Simulation summary

MACE-MPA-0 (machine-learned potential) run on Cl3HMn, In atom occupying a Mn lattice site in a sheet, substitution level 1/6 (remark: not the ground state) finished: substitution energy = 0.69 eV
r2SCAN+rVV10 run on RhCo8S8 (space group I4/mmm), Sn substituting for Co, 1 in 16 (remark: doubtful: it includes the strain energy of another functional's geometry) finished: substitution energy = 3.30 eV